{"compound": "Ag₂BaO₂", "space_group": "I4₁/amd", "system": "substitutional Cl on the O site, in equilibrium with the phases into which the crystal would decompose", "method": "r²SCAN with HSE06 band edges", "remark": "further charges may be stable", "defect formation energy of the +1 charge state for E_F at the valence band edge [eV]": 0.65}
{"compound": "monoclinic HfO2", "space_group": "P21/c", "system": "Er on Hf's site, in the growth that favours it most", "method": "r²SCAN with HSE06 band edges", "defect formation energy of the +1 charge state for E_F at the valence band edge [eV]": 1.23, "defect formation energy of the 0 charge state for E_F at the valence band edge [eV]": 1.77, "defect formation energy of the -1 charge state for E_F at the valence band edge [eV]": 2.55}
{"compound": "CsO₈P₂Sb", "space_group": "P3̄", "system": "O vacancy, site 2d at 1/3 2/3 0.15, in the growth that favours it most", "method": "r²SCAN with HSE06 band edges", "remark": "further charges may be stable", "defect formation energy of the +2 charge state for E_F at the valence band edge [eV]": -1.93}
{"compound": "BaSiN2", "space_group": "Cmce", "system": "Ce on Ba's site, in the growth that favours it most", "method": "r²SCAN with HSE06 band edges", "defect formation energy of the +1 charge state for E_F at the valence band edge [eV]": -1.36}
{"compound": "magnesium chloride diammoniate", "space_group": "C2/m", "system": "substitutional Mn on the Mg site, in equilibrium with the phases into which the crystal would decompose", "method": "r²SCAN+rVV10 with HSE06 band edges", "remark": "The perfect crystal gains by a distortion that a defect or a carrier set off in another calculation, so it is probably unstable at 0 K, and these numbers are for the undistorted form", "defect formation energy of the 0 charge state for E_F at the valence band edge [eV]": 0.12}
{"compound": "tetragonal barium molybdate", "system": "Ba interstitial, in the growth that favours it most", "method": "r²SCAN with HSE06 band edges", "remark": "further charges may be stable", "defect formation energy of the +2 charge state for E_F at the valence band edge [eV]": -3.92, "defect formation energy of the +1 charge state for E_F at the valence band edge [eV]": 0.15, "defect formation energy of the 0 charge state for E_F at the valence band edge [eV]": 4.83}
{"compound": "corundum (alumina)", "system": "substitutional Sc on the Al site, in the growth that favours it most", "method": "r²SCAN with HSE06 band edges", "defect formation energy of the 0 charge state for E_F at the valence band edge [eV]": 1.06}
{"compound": "silver orthosilicate", "space_group": "P4₂/n", "system": "substitutional As on the Si site, in equilibrium with the phases into which the crystal would decompose", "method": "r²SCAN with HSE06 band edges", "defect formation energy of the +1 charge state for E_F at the valence band edge [eV]": -0.31}
{"compound": "dibarium trisilicate", "space_group": "P2₁/c", "system": "substitutional vanadium on the Si site, site 4e at 0.15 0.18 0.39, in the growth that favours it most", "method": "r²SCAN with HSE06 band edges", "defect formation energy of the +1 charge state for E_F at the valence band edge [eV]": -2.48, "defect formation energy of the 0 charge state for E_F at the valence band edge [eV]": 0.83, "defect formation energy of the -1 charge state for E_F at the valence band edge [eV]": 5.68, "defect formation energy of the -2 charge state for E_F at the valence band edge [eV]": 12.25}
{"compound": "La2GaN3", "space_group": "C2/c", "system": "O on N's site, site 8f at 0.17 0.32 0.37, in equilibrium with the phases into which the crystal would decompose", "method": "r²SCAN with HSE06 band edges", "defect formation energy of the +1 charge state for E_F at the valence band edge [eV]": -1.07}
{"compound": "ilmenite-type TiSnO3", "space_group": "R-3", "system": "Ti on Sn's site, in the growth that favours it most", "method": "r²SCAN+rVV10 with HSE06 band edges", "remark": "further charges may be stable", "defect formation energy of the +2 charge state for E_F at the valence band edge [eV]": 0.09}
{"compound": "Ge₃O₈Sr₂", "space_group": "C2/m", "system": "substitutional C on the O site, site 4i at 0.09 0 0.4, in the growth that favours it most", "method": "r²SCAN with HSE06 band edges", "defect formation energy of the +2 charge state for E_F at the valence band edge [eV]": -0.78, "defect formation energy of the +1 charge state for E_F at the valence band edge [eV]": 2.00}
{"compound": "Al₂Ca₂Hf₂O₉", "space_group": "Pbcn", "system": "substitutional Nb on the Hf site, in the growth that favours it most", "method": "r²SCAN with HSE06 band edges", "defect formation energy of the +1 charge state for E_F at the valence band edge [eV]": -3.73, "defect formation energy of the 0 charge state for E_F at the valence band edge [eV]": 0.70, "defect formation energy of the -1 charge state for E_F at the valence band edge [eV]": 6.02, "defect formation energy of the -2 charge state for E_F at the valence band edge [eV]": 12.11, "defect formation energy of the -3 charge state for E_F at the valence band edge [eV]": 18.88}
{"compound": "MoO₇TeZn₂", "space_group": "P2₁", "system": "substitutional Co on the Zn site, site 2a at 0.02 0 0.26, in the growth that favours it most", "method": "r²SCAN with HSE06 band edges", "defect formation energy of the 0 charge state for E_F at the valence band edge [eV]": 0.13}
{"compound": "holmium tantalate", "space_group": "C2/c", "system": "substitutional Mg on the Ho site, in the growth that favours it most", "method": "r²SCAN with HSE06 band edges", "defect formation energy of the 0 charge state for E_F at the valence band edge [eV]": 2.57}
{"compound": "AgAuBa₄O₆", "space_group": "Cmcm", "system": "antisite Ba on the Ag sublattice, in the growth that favours it most", "method": "r²SCAN with HSE06 band edges", "defect formation energy of the +1 charge state for E_F at the valence band edge [eV]": 0.22, "defect formation energy of the -1 charge state for E_F at the valence band edge [eV]": 4.44}
{"compound": "monoclinic strontium metaniobate", "system": "substitutional F on the O site, site 4e at 0.25 0.14 0.37, in the growth that favours it most", "method": "r²SCAN with HSE06 band edges", "remark": "further charges may be stable", "defect formation energy of the 0 charge state for E_F at the valence band edge [eV]": 0.43}
{"compound": "Bi₂CaO₄", "space_group": "C2/m", "system": "substitutional Mn on the Ca site, in the growth that favours it most", "method": "r²SCAN with HSE06 band edges", "remark": "further charges may be stable", "defect formation energy of the +1 charge state for E_F at the valence band edge [eV]": -1.16, "defect formation energy of the 0 charge state for E_F at the valence band edge [eV]": 0.79}
{"compound": "Li₈Nb₂O₉", "space_group": "P1̄", "system": "substitutional Ti on the Nb site, site 2i at 0.14 0.12 0.86, in the growth that favours it most", "method": "r²SCAN with HSE06 band edges", "remark": "further charges may be stable", "defect formation energy of the 0 charge state for E_F at the valence band edge [eV]": 1.34, "defect formation energy of the -1 charge state for E_F at the valence band edge [eV]": 2.40}
{"compound": "2H-molybdenum disulfide", "space_group": "P6₃/mmc", "system": "substitutional Bi on the Mo site, in the growth that favours it most", "method": "r²SCAN+rVV10 with HSE06 band edges", "defect formation energy of the -1 charge state for E_F at the valence band edge [eV]": 4.94, "defect formation energy of the -2 charge state for E_F at the valence band edge [eV]": 6.19, "defect formation energy of the -3 charge state for E_F at the valence band edge [eV]": 7.83}
{"compound": "Ba2Ga6O11", "space_group": "Pnnm", "system": "Cl on O's site, site 4g at 0.06 0.3 0, in the growth that favours it most", "method": "r²SCAN with HSE06 band edges", "remark": "further charges may be stable", "defect formation energy of the +1 charge state for E_F at the valence band edge [eV]": -1.15}
{"compound": "orthorhombic calcium titanate", "system": "Ca interstitial, in the growth that favours it most", "method": "r²SCAN with HSE06 band edges", "remark": "By its imaginary polar vibration the perfect crystal would distort at 0 K, and these numbers are for the undistorted form", "defect formation energy of the +1 charge state for E_F at the valence band edge [eV]": 0.47}
{"compound": "Ruddlesden–Popper O₇Sr₃Ti₂", "space_group": "I4/mmm", "system": "substitutional Nb on the Ti site, in the growth that favours it most", "method": "r²SCAN with HSE06 band edges", "remark": "further charges may be stable", "defect formation energy of the +1 charge state for E_F at the valence band edge [eV]": -3.40, "defect formation energy of the 0 charge state for E_F at the valence band edge [eV]": 0.04}
{"compound": "Bi₁₄Mo₅O₃₆", "space_group": "C2", "system": "substitutional vanadium on the Mo site, site 4c at 0.16 0.52 0.9, in the growth that favours it most", "method": "r²SCAN with HSE06 band edges", "remark": "further charges may be stable", "defect formation energy of the +2 charge state for E_F at the valence band edge [eV]": 0.25, "defect formation energy of the -1 charge state for E_F at the valence band edge [eV]": 2.03}
{"compound": "AsBBa₃O₃", "space_group": "P6₃/mmc", "system": "substitutional La on the Ba site, site 2b at 0 0 0.25, in the growth that favours it most", "method": "r²SCAN with HSE06 band edges", "remark": "further charges may be stable", "defect formation energy of the +1 charge state for E_F at the valence band edge [eV]": -0.94, "defect formation energy of the 0 charge state for E_F at the valence band edge [eV]": 1.29}
{"compound": "NaCa2IO6", "space_group": "P21/c", "system": "interstitial O, in equilibrium with the phases into which the crystal would decompose", "method": "r²SCAN with HSE06 band edges", "defect formation energy of the +2 charge state for E_F at the valence band edge [eV]": 0.56, "defect formation energy of the +1 charge state for E_F at the valence band edge [eV]": 1.05}
{"compound": "Ba₂HfO₄", "space_group": "I4/mmm", "system": "Ba interstitial, in the growth that favours it most", "method": "r²SCAN with HSE06 band edges", "defect formation energy of the +2 charge state for E_F at the valence band edge [eV]": -2.95, "defect formation energy of the 0 charge state for E_F at the valence band edge [eV]": 6.02}
{"compound": "barium zirconate", "space_group": "I4/mcm", "system": "substitutional Ni on the Zr site, in the growth that favours it most", "method": "r²SCAN with HSE06 band edges", "remark": "further charges may be stable", "defect formation energy of the +2 charge state for E_F at the valence band edge [eV]": -0.28, "defect formation energy of the +1 charge state for E_F at the valence band edge [eV]": 1.43}
{"compound": "OSiSr₃", "space_group": "Pnma", "system": "substitutional Cl on the O site, in the growth that favours it most", "method": "r²SCAN+rVV10 with HSE06 band edges", "remark": "further charges may be stable", "defect formation energy of the +1 charge state for E_F at the valence band edge [eV]": 0.97}
{"compound": "Li₄O₅W", "space_group": "P1̄", "system": "substitutional S on the O site, site 2i at 0.17 0.81 0.57, in the growth that favours it most", "method": "r²SCAN with HSE06 band edges", "remark": "further charges may be stable", "defect formation energy of the +1 charge state for E_F at the valence band edge [eV]": 0.12}
{"compound": "MgO₈Zn₇", "space_group": "Cm", "system": "H interstitial, in the growth that favours it most", "method": "r²SCAN with HSE06 band edges", "defect formation energy of the +1 charge state for E_F at the valence band edge [eV]": -0.92}
{"compound": "Mg3Al14O24", "space_group": "Cm", "system": "Ni on Mg's site, site 2a at 0.17 0 0.42, in the growth that favours it most", "method": "r²SCAN with HSE06 band edges", "remark": "further charges may be stable", "defect formation energy of the 0 charge state for E_F at the valence band edge [eV]": 0.48}